According to r2SCAN, YScCu10 in No. 47 has a volume-normalised absorption cross-section of a small spherical particle in water over 400–700 nm of 24 μm²/μm³ and a volume-normalised absorption cross-section of a small spherical particle in water over 700–1350 nm of 3.7 μm²/μm³. According to r2SCAN, Mg2Ni3Si5 in Cmc21 has a volume-normalised absorption cross-section of a small spherical particle in water over 400–700 nm of 11 μm²/μm³ and a volume-normalised absorption cross-section of a small spherical particle in water over 700–1350 nm of 5.4 μm²/μm³. According to r2SCAN+rVV10, TaSeS in No. 160 has a volume-normalised absorption cross-section of a small spherical particle in water over 400–700 nm of 5.5 μm²/μm³ and a volume-normalised absorption cross-section of a small spherical particle in water over 700–1350 nm of 2.5 μm²/μm³. At the r2SCAN level, SrPt2O4 in I41/a shows a volume-normalised absorption cross-section of a small spherical particle in water over 400–700 nm of 13 μm²/μm³ and a volume-normalised absorption cross-section of a small spherical particle in water over 700–1350 nm of 29 μm²/μm³.